Formula  Space group  System  Functional  Remark  Result
the product complex of the gas-phase protolysis Rh(EtCp)(CO)2 + HCl → RhCl(CO)2 + EtCpH  -  singlet; EtCpH: 1-ethylcyclopentadiene  ωB97M-V//ωB97X-D3(BJ)  not checked against measurements  enthalpy at 298 K with respect to the infinitely separated reactants -25.4 kJ/mol
amorphous SiO2 slab bearing 1.4 free OH groups per square nanometer  -  one impact of a neutral 50 eV Ar atom, incident along the normal, aimed at a point 0.1 Å from the highest Si atom, on a line that passes 1.28 Å from O at the top and 1.96 Å from H 0.1 Å above the top, slab at 0 K, at the moment of the greatest force on the projectile  r²SCAN  not checked against measurements; one trajectory, not a mean; a learned potential made the glass  potential energy V (zero for the slab at rest with the projectile far away) 24.08 eV
C  Fd-3m  Cd on C's site, charge +1, spin 3/2, about Td symmetry, nucleus: C with 3 C at 1.49 Å and 1 Cd at 1.92 Å, with the most spin, mean of 4 alike  DD-PBE0 on HSE06 geometries  -  ¹³C isotropic hyperfine parameter a_iso 16.3 MHz; ¹³C anisotropic hyperfine parameter b (A∥ = a + 2b) 17.2 MHz; N↑ − N↓ in the atom's Voronoi cell 0.422 electrons
amorphous In-Zn oxide (In:Zn = 1:1)  -  Zn atom (bonded to 3 O; to 4 O without the defect; 3.10 Å from the defect) at an O vacancy holding one H (charge -1; as H on metal; the missing O was bonded to 3 In; nearest metals In at 2.1 Å, In at 2.2 Å, In at 2.3 Å, Zn at 3.1 Å and Zn at 3.2 Å)  HSE06 on r2SCAN geometries  such values missed their lab check; a learned potential made the glass; it may ionize in a larger cell; metals trap two of the electrons, and in HSE06 such forms are almost never as stable as charge +1  ⁶⁷Zn quadrupolar coupling constant C_Q 12.6 MHz
a 2-atom Mg cluster on monolayer 1T-HfS2  -  unreacted with the surface  HSE06+D3(BJ)//r2SCAN+rVV10  the same calculation in r2SCAN+rVV10 missed its lab check; the program warned about an electronic state  ΔE(upright or heaped − flat-lying) 0.33 eV
non-crystalline Ga-Zn oxide of metal composition Ga:Zn = 2:1  -  Ga atom (bonded to 4 O; 3.82 Å from the defect) at interstitial H (charge +1; as a hydroxyl; nearest metals Zn at 2.4 Å, Zn at 2.5 Å, Ga at 2.6 Å, Zn at 2.7 Å and Ga at 3.0 Å)  HSE06 on r2SCAN geometries  such values missed their lab check; a learned potential made the glass; includes a lasting rearrangement of the glass  ⁷¹Ga QCC (C_Q) -13.4 MHz
reaction Cu(hfac)2* → Cu(CF3C(O)CC(CF3)O)(hfac)* + H* on Al/Cu-terminated η2-CuAl(001) (axes b < c < a)  -  hfac: hexafluoroacetylacetonate  harmonic transition-state theory on optB88-vdW//rev-vdW-DF2  the same calculation in rev-vdW-DF2 missed its lab check on barriers; it probably has a faster way to split; only an estimate, as no saddle converged; further bonds break past the saddle  log10 k_fwd (s⁻¹) at 200 °C 3.4; log10 k_fwd (s⁻¹) at 300 °C 5.1; log10 k_fwd (s⁻¹) at 400 °C 6.3; log10 of the reverse reaction rate per site in s⁻¹ at unit coverages and 300 °C 2.1; reactive sticking coefficient at 300 °C (log10) 0.0
4H-silicon carbide  P63mc, No. 186  Cd dopant on a Si site (Cd_Si), 4H polytype, hexagonal (h) Si site, charge +1, 3 unpaired electrons  PBEsol  its small supercell probably lowers the symmetry; from a small supercell, whose images affect the defect strongly; sensitive to a small gap between the defect's levels  Cd–C bond-stretching stiffness for each of the 3 C atoms closest to Cd 7.1 eV/Å²; Cd–C stretching force constant for the 4th nearest C atom 6.6 eV/Å²